Simulation summary

trigonal Li3YAs2 in P-3m1 by PET-OMat-S (machine-learned potential) -> incompressibility 56 GPa
trigonal ordered Hf0.5Zr1.5SnN in P3m1 by PBEsol -> incompressibility 154 GPa
rhombohedral MgLaAgAu in R3m by PBEsol -> incompressibility 68 GPa
orthorhombic InSbO3 in Pna2_1 by SevenNet-l3i5 (machine-learned potential) -> incompressibility 26 GPa
NaMoO2 in R-3m by PBEsol -> incompressibility 168 GPa
monoclinic ordered BeZnTe1.5Se0.5 in C2 by PBEsol -> incompressibility 59 GPa
tetragonal LaMo2Ga2C in P4/mmm by PET-OMAD-S (machine-learned potential) -> incompressibility 145 GPa
trigonal ScCo2ZnGe2 in P-3m1 by PBEsol -> incompressibility 133 GPa